DFT results

Tersoff (force field) gives 4H-SiC (P63mc) (-1.6% uniaxial strain along [0001]) a strain energy of 4.465 meV per atom and a stress along the uniaxial loading direction (positive for tension) of -8.683 GPa.

PET-OMat-S (machine-learned potential) gives CdZnTe2 (R3m) (+2% biaxial strain in the (0001) plane) a strain energy of 5.783 meV per atom and a mean in-plane stress (negative in compression) of 1.369 GPa.

PBE+D3(BJ) predicts that the calcium tin zinc oxide CaSn2ZnO4 (I4mm) (biaxial ε∥ = +2%, (001) plane) (remark: doubtful) has a strain energy of 4.914 meV per atom.

PBE predicts that ordered Hf0.5Ti0.5O2 (P2/c) (+0.5% [001] uniaxial strain) has a strain energy of 0.178 meV per atom and a stress along the uniaxial loading direction (positive for tension) of 1.192 GPa.

LDA gives zinc-blende GaAs (uniaxial [110] strain of +4.5%, laterally clamped) a strain energy of 18.07 meV per atom and a stress along the uniaxial loading direction (positive for tension) of 5.409 GPa.

LDA gives WTi3Se5TeS2 (P3m1) (+3% shear strain between [1-100] and [0001]) (remark: doubtful: it includes the strain energy of another functional's geometry) a strain energy of 0.036 meV per atom.

Tersoff (force field) predicts that ordered Ge0.1875Si0.8125 (Cm) (biaxial ε∥ = -0.8%, (001) plane) has a strain energy of 1.385 meV per atom and a mean in-plane stress (negative in compression) of -1.373 GPa.

MACE-MPA-0 (machine-learned potential) predicts that the tantalum tungsten carbide TaWC (C2/m) (biaxial ε∥ = -2.4%, (001) plane) has a strain energy of 28.57 meV per atom and a mean in-plane stress (negative in compression) of -14.82 GPa.